When a substitutional Ni dopant in Si-I (charge -2, spin 1, about C3v symmetry, nucleus: Si with 4 Si at 2.33 to 2.36 Å, 3.75 Å from the atom with the most spin, mean of 3 alike) is calculated with PBEsol on HSE06 geometries, the local spin population from Voronoi analysis is 0.026 electrons.